First-principles data

We ran r²SCAN on Mg hopping between interstitial positions in Ti2AlN in #194 (remark: a structure wasn't relaxed in its final electronic state) and found that its Mg magnetic moment in the lowest-energy configuration is 0 μ_B, its defect-induced volume change upon relaxation, lowest-energy state is 16.9 Å^3, its closest Mg-Ti contact in the lowest-energy structure is 2.83 Å and its closest Mg-Al contact in the lowest-energy structure is 2.96 Å.